(1 1 1)-oriented Pt2CuAl surface (space group No. 123) / r²SCAN (remark: on (111), C next to Pt, O to Al, Cu and Pt) / energy of dissociatively adsorbed CO2 with adjacent fragments, using the r²SCAN functional: -0.32 eV
(1 0 0)-oriented NaLiRh5CuAu4In20 surface (space group No. 8) / r²SCAN (remark: on the NaCuAuIn2 side of (100), C next to Cu, O to In and Na) / energy of dissociatively adsorbed CO2 with adjacent fragments, using the r²SCAN functional: 0.16 eV
(0 0 1)-oriented Pd3B surface (space group No. 62) / r²SCAN (remark: on (001), C next to Pd, O to B) / energy of dissociatively adsorbed CO2 with adjacent fragments, using the r²SCAN functional: -1.00 eV
(11-20)-oriented MnNi3Sn2 surface (space group No. 164) / r²SCAN (remark: on (11−20), C next to Ni, O to Mn, Ni and Sn) / energy of dissociatively adsorbed CO2 with adjacent fragments, using the r²SCAN functional: -0.32 eV
(1 0 1)-oriented KPtSn surface (space group No. 62) / r²SCAN (remark: on (101), C next to Pt, O to K, Pt and Sn) / energy of dissociatively adsorbed CO2 with adjacent fragments, using the r²SCAN functional: -0.32 eV